According to rVV10, Tl2O2ClBr in #25 (remark: without LO-TO splitting) has a top zone-centre optical mode of 516 cm-1.
At the r²SCAN level, CaIn2SnBi2 in #26 (remark: without LO-TO splitting) shows a top zone-centre optical mode of 185 cm-1.
At the GGA-PBEsol level, MgYAl4 in #71 (remark: without LO-TO splitting) shows a top zone-centre optical mode of 339 cm-1.
According to rVV10, TaWS3Se in #6 (remark: without LO-TO splitting) has a top zone-centre optical mode of 378 cm-1.
According to EAM (force field), WAgCu in I4mm (remark: without LO-TO splitting) has a top zone-centre optical mode of 197 cm-1.
At the PET-OMAD-S (machine-learned potential) level, Hf2NbC3 in #139 (remark: without LO-TO splitting) shows a top zone-centre optical mode of 655 cm-1.
At the SevenNet-0 (machine-learned potential) level, Au2GeSb in R-3m (remark: doubtful: it relaxed to a cell whose proportions differ from the given one's by over 8%; without LO-TO splitting) shows a top zone-centre optical mode of 116 cm-1.
At the MACE-MPA-0 (machine-learned potential) level, VNi3 in P63/mmc (remark: without LO-TO splitting) shows a top zone-centre optical mode of 269 cm-1.
At the rVV10 level, TaSnS4 in #12 (remark: without LO-TO splitting) shows a top zone-centre optical mode of 332 cm-1.
At the GGA-PBEsol level, Ba5Sr2 in #166 (remark: without LO-TO splitting) shows a top zone-centre optical mode of 88 cm-1.
According to GGA-PBEsol, IrSiTe in P21/c (remark: without LO-TO splitting) has a top zone-centre optical mode of 484 cm-1.
At the GGA-PBEsol level, AgCdAlTe3 in #8 (remark: without LO-TO splitting) shows a top zone-centre optical mode of 323 cm-1.
According to PET-OMat-S (machine-learned potential), WRuNi2 in #119 (remark: without LO-TO splitting) has a top zone-centre optical mode of 236 cm-1.
According to PET-MAD-S 1.6 (machine-learned potential), Au3In4Bi3 in #156 (remark: without LO-TO splitting) has a top zone-centre optical mode of 136 cm-1.
At the PET-OMat-S (machine-learned potential) level, YCo2AlC in #63 (remark: without LO-TO splitting) shows a top zone-centre optical mode of 909 cm-1.
According to GGA-PBEsol, Ti2IrSi2 in #12 (remark: without LO-TO splitting) has a top zone-centre optical mode of 511 cm-1.